Calculated properties

- a-InGaO (In:Ga = 2:1), O atom (bonded to 3 Ga at 1.90 to 1.97 Å), pristine, quenched model 2: LAK on r2SCAN geometries (remark: such values missed their lab check; a learned potential made the glass) ¹⁷O quadrupole coupling constant (C_Q) 4.77 MHz
- non-crystalline Si₃N₄ with 4.3 surface NH₂ and 4.3 surface NH per square nanometer, reaction [C6H4N3]* + Hf(NMe2)4 → NMe2* + [C6H4N3]Hf(NMe2)3 (Hf(NMe2)4 = tetrakis(dimethylamido)hafnium) at a full inhibitor layer of benzotriazole (bound by benzotriazole + NH2* → C6H4N3* + NH3; 3.4 per nm²), less one molecule per cell,, simulation cell cross-section 1.16 nm²: rev-vdW-DF2//r2SCAN+rVV10 (remark: not checked against measurements; its edge-sharing tetrahedra may be unusually reactive; one patch of a glass that a learned potential made; the slab has a lower form) ΔE, separated reactants → adsorbed products -1.42 eV, energy of the separated products relative to the separated reactants -0.70 eV
- splitting of SiH₂OC(CH₃)(CHC(CH₃)(O))* on Co(0001) into co-product adsorbates acetylacetonate (acac*) and SiH₂*, acac: acetylacetonate: r2SCAN+rVV10//rev-vdW-DF2 (remark: not checked against measurements) surface reaction energy ΔE, each adsorbate in its own cell 0.24 eV
- reaction N2H4* → 2 NH2* on Ru(0001) precovered with 0.6 cymene per nm², 1.59 nm² cell, cymene: p-cymene: harmonic transition-state theory on r2SCAN+rVV10//rev-vdW-DF2 (remark: the same calculation in rev-vdW-DF2 missed its lab check on clean surfaces' barriers) log10 of the forward rate coefficient in s⁻¹ at 200 °C 9.6, log10 of the forward rate coefficient in s⁻¹ at 300 °C 10.2, log10 of the forward rate coefficient in s⁻¹ at 400 °C 10.7, log10 kb (s⁻¹ per site, unit coverages) at 300 °C -7.0